{"compound": "amorphous Ga-Zn oxide (Ga:Zn = 1:1)", "system": "Ga atom (bonded to 4 O; 3.78 Å from the defect) at an O vacancy with one H 2.8 Å away (charge -1; as H on metal; the missing O was bonded to 2 Ga and 1 Zn; the metals nearest to the vacant site are Ga at 1.5 Å, Zn at 1.9 Å, Ga at 2.1 Å, Zn at 3.3 Å and Ga at 3.4 Å)", "method": "DFT-r2SCAN", "remark": "not checked against measurements; a learned potential made the glass; metals trap two of the electrons; without the cell's charged background, about 0.2 eV higher per unit of positive charge; with the core hole its sign may differ", "initial-state gallium 1s core-electron binding energy minus its mean value in the film without defects [eV]": 0.07, "initial-state Ga 1s core-level shift (CLS) from the same atom's binding energy in the pristine structure [eV]": -0.03}
{"compound": "a-InGaO (In:Ga = 2:1)", "system": "Ga atom (bonded to 4 O; to 5 O without the defect; 2.11 Å from the defect) at an O vacancy holding two H (charge +2; as one H on metal and a hydroxyl; the missing O was bonded to 1 In and 2 Ga; nearest metals Ga at 2.0 Å, Ga at 2.1 Å, In at 2.4 Å, In at 3.0 Å and Ga at 3.7 Å)", "method": "DFT-r2SCAN", "remark": "not checked against measurements; a learned potential made the glass; without the cell's charged background, about 0.2 eV higher per unit of positive charge; with the core hole its sign may differ", "initial-state gallium 1s core-electron binding energy minus its mean value in the film without defects [eV]": 0.50, "initial-state Ga 1s core-level shift (CLS) from the same atom's binding energy in the pristine structure [eV]": 0.51}
{"compound": "amorphous phase of In-Ga-Zn-O with 1:3:2 cation stoichiometry", "system": "Ga atom (bonded to 4 O; 2.82 Å from the defect) at interstitial H (charge +1; as a hydroxyl; nearest metals Zn at 2.4 Å, In at 2.5 Å, Zn at 2.6 Å, Ga at 2.8 Å and Zn at 3.5 Å)", "method": "DFT-r2SCAN", "remark": "not checked against measurements; a learned potential made the glass; without the cell's charged background, about 0.2 eV higher per unit of positive charge; with the core hole its sign may differ", "initial-state gallium 1s core-electron binding energy minus its mean value in the film without defects [eV]": -0.04, "initial-state Ga 1s core-level shift (CLS) from the same atom's binding energy in the pristine structure [eV]": 0.15}
{"compound": "a-InGaO (In:Ga = 1:5)", "system": "Ga atom (bonded to 5 O; to 6 O without the defect; 2.20 Å from the defect) at an O vacancy holding two H (charge +2; as one H on metal and a hydroxyl; the missing O was bonded to 3 Ga; nearest metals Ga at 1.9 Å, Ga at 2.2 Å, Ga at 2.3 Å, In at 3.5 Å and Ga at 3.7 Å)", "method": "DFT-r2SCAN", "remark": "not checked against measurements; a learned potential made the glass; without the cell's charged background, about 0.2 eV higher per unit of positive charge; with the core hole its sign may differ", "initial-state gallium 1s core-electron binding energy minus its mean value in the film without defects [eV]": 0.26, "initial-state Ga 1s core-level shift (CLS) from the same atom's binding energy in the pristine structure [eV]": 0.93}